When tetragonal Ag4SrAs2 (P42/mnm) is calculated with r2SCAN meta-GGA, the ε2 at 3 eV excluding the intraband (Drude) term is 12 and the ε2 at 5 eV excluding the intraband (Drude) term is 5.9.
We ran r2SCAN meta-GGA on rhombohedral AuAg8Ca3 (R3m) and found that its ε2 at 3 eV excluding the intraband (Drude) term is 3.5 and its ε2 at 5 eV excluding the intraband (Drude) term is 4.0.
When SrRh6SiBi3 (P-6m2) is calculated with r2SCAN meta-GGA, the ε2 at 3 eV excluding the intraband (Drude) term is 12 and the ε2 at 5 eV excluding the intraband (Drude) term is 7.2.
We ran r2SCAN meta-GGA on trigonal W3V4Nb2 (P-3m1) and found that its ε2 at 3 eV excluding the intraband (Drude) term is 21 and its ε2 at 5 eV excluding the intraband (Drude) term is 19.
We ran r2SCAN+rVV10 on trigonal La3GeS2 (P-3m1) and found that its ε2 at 0.5 eV excluding the intraband (Drude) term is 12, its ε2 at 0.75 eV excluding the intraband (Drude) term is 11, its ε2 at 1 eV excluding the intraband (Drude) term is 11, its ε2 at 1.25 eV excluding the intraband (Drude) term is 11, its ε2 at 1.5 eV excluding the intraband (Drude) term is 7.6 and its ε2 at 2 eV excluding the intraband (Drude) term is 6.2.
We ran r2SCAN meta-GGA on NiCr2S4 (Fd-3m) and found that its ε2 at 0.5 eV excluding the intraband (Drude) term is 19, its ε2 at 0.75 eV excluding the intraband (Drude) term is 7.6, its ε2 at 1 eV excluding the intraband (Drude) term is 4.8, its ε2 at 1.25 eV excluding the intraband (Drude) term is 6.2, its ε2 at 1.5 eV excluding the intraband (Drude) term is 4.4 and its ε2 at 2 eV excluding the intraband (Drude) term is 5.6.
We ran r2SCAN meta-GGA on monoclinic TaTi5N6 (C2/m) and found that its ε2 at 0.5 eV excluding the intraband (Drude) term is 37, its ε2 at 0.75 eV excluding the intraband (Drude) term is 15, its ε2 at 1 eV excluding the intraband (Drude) term is 6.9, its ε2 at 1.25 eV excluding the intraband (Drude) term is 4.9, its ε2 at 1.5 eV excluding the intraband (Drude) term is 3.6 and its ε2 at 2 eV excluding the intraband (Drude) term is 2.0.
When cubic Zn2Ag2F7 (Fd-3m) is calculated with r2SCAN meta-GGA, the ε2 at 3 eV excluding the intraband (Drude) term is 0.30 and the ε2 at 5 eV excluding the intraband (Drude) term is 0.61.
We ran r2SCAN meta-GGA on monoclinic Mo2YLaC3 (Cm) and found that its ε2 at 0.5 eV excluding the intraband (Drude) term is 44, its ε2 at 0.75 eV excluding the intraband (Drude) term is 32, its ε2 at 1 eV excluding the intraband (Drude) term is 20, its ε2 at 1.25 eV excluding the intraband (Drude) term is 17, its ε2 at 1.5 eV excluding the intraband (Drude) term is 15 and its ε2 at 2 eV excluding the intraband (Drude) term is 13.
We ran r2SCAN meta-GGA on monoclinic Au5Ag2La5 (C2/m) and found that its ε2 at 3 eV excluding the intraband (Drude) term is 6.1 and its ε2 at 5 eV excluding the intraband (Drude) term is 7.9.
When tetragonal Ga2CuPdBa (P4/nmm) is calculated with r2SCAN meta-GGA, the ε2 at 0.5 eV excluding the intraband (Drude) term is 48, the ε2 at 0.75 eV excluding the intraband (Drude) term is 45, the ε2 at 1 eV excluding the intraband (Drude) term is 40, the ε2 at 1.25 eV excluding the intraband (Drude) term is 33, the ε2 at 1.5 eV excluding the intraband (Drude) term is 29 and the ε2 at 2 eV excluding the intraband (Drude) term is 11.
We ran r2SCAN meta-GGA on Sr2Ni3PdSn4 (P-4m2) and found that its ε2 at 3 eV excluding the intraband (Drude) term is 7.6 and its ε2 at 5 eV excluding the intraband (Drude) term is 6.0.
We ran r2SCAN meta-GGA on orthorhombic Cu4SrSi2 (Cmmm) and found that its ε2 at 3 eV excluding the intraband (Drude) term is 9.4 and its ε2 at 5 eV excluding the intraband (Drude) term is 6.9.
When hexagonal GaZnTm (P63/mmc) is calculated with r2SCAN meta-GGA, the ε2 at 3 eV excluding the intraband (Drude) term is 11 and the ε2 at 5 eV excluding the intraband (Drude) term is 10.
When tetragonal ordered Pd3In0.75Al0.25 (P4/mmm) is calculated with r2SCAN meta-GGA, the ε2 at 3 eV excluding the intraband (Drude) term is 11 and the ε2 at 5 eV excluding the intraband (Drude) term is 5.4.
We ran r2SCAN meta-GGA on hexagonal Pd6LaP4 (P-6m2) and found that its ε2 at 3 eV excluding the intraband (Drude) term is 11 and its ε2 at 5 eV excluding the intraband (Drude) term is 8.2.